First-principles data

| Crystal | System | Theory | Remark | Result |
|---|---|---|---|---|
| S vacancy near the interface between amorphous HfO₂ and monolayer MoS₂, HfO₂ on top | 1.5 Å into the monolayer MoS2 from interface 2, total charge 0, reaction: the S vacancy + H2 → 2 H on its cations | r²SCAN+rVV10 + harmonic transition-state theory | one path at one site in one model; a lower spin state wasn't relaxed; only H's modes are counted; no tunnelling; not checked against measurements | forward H/D kinetic isotope effect at 125 °C 1.8; forward H/D kinetic isotope effect at 400 °C 1.6; k_r,H/k_r,D at 125 °C 1.1; k_r,H/k_r,D at 400 °C 1.1 |
| oxygen vacancy near the interface between nitrided SiO₂ and the polar faces of 4H-SiC | 5.6 Å into the amorphous SiO2 from interface 1, the Si face, (0001), of 4H-SiC against nitrided SiO2, total charge 0, reaction: Si-Si + H2O → Si-OH + H-Si | r²SCAN + harmonic transition-state theory | one path at one site in one model; may include a change elsewhere in the stack; only H's modes are counted, with one too many at the saddle; no tunnelling; not checked against measurements | forward H/D kinetic isotope effect at 125 °C 1.4; forward H/D kinetic isotope effect at 400 °C 1.2; k_r,H/k_r,D at 125 °C 0.7; k_r,H/k_r,D at 400 °C 0.9 |
| trivalent silicon center bonded to two Si and one O near the interface of (001) silicon with a SiO₂ interlayer capped by HfO₂ (model 2) | 0.5 Å into the Si from interface 4, the lower (001) face of Si against SiO2, total charge -1, reaction: Si-H → H in one of that atom's back bonds | r²SCAN + harmonic transition-state theory | one path at one site in one model; a carrier stays in the bands, so the reacting atoms have another charge; only H's modes are counted; no tunnelling; the same calculation in HSE06 missed its lab check | forward H/D kinetic isotope effect at 125 °C 1.8; forward H/D kinetic isotope effect at 400 °C 1.6 |